Calculated properties

Ba2La2Cu2ZnSiO10 in No. 9 by r²SCAN -> energy of formation -2.55 eV per atom
KCdBi2 in No. 139 by r²SCAN -> shear modulus 11 GPa, Young's modulus 28 GPa
CsMnFeP2 in Cmme, transition: Néel by r2SCAN linear response, mean field -> mean-field Néel temperature by linear response 2067 K
MnCr(BO3)2 in No. 2 by GGA-PBE -> density 4.12 g/cm³, cohesive energy 5.99 eV/atom
Rb2AgInBr6 in Pmc21 by r2SCAN+rVV10 -> volume 30.9 Å³ per atom
MnNiAs in No. 186 by r²SCAN -> volume 14.2 Å³ per atom
BaMgMn4As4 in No. 107 by r²SCAN -> net moment 0.00 μB per atom
tantalum arsenide in No. 109 by GGA-PBE -> shear modulus 95.8 GPa, Young's modulus 243 GPa